DFT results

r2SCAN+rVV10 run on O on S's site beside O on S's site in the same plane in free-standing monolayer 2H-MoS2 finished: preferred charge state when the Fermi level lies at the middle of the band gap = 0.00 e
dielectric-dependent range-separated hybrid r2SCAN run on C on Se's site in free-standing monolayer WSe2 (2H) under 4% biaxial tension finished: preferred charge state when the Fermi level lies at the middle of the band gap = 0.00 e, maximum stable charge state = 0.00 e, lower limit of the stable charge-state range = -1 e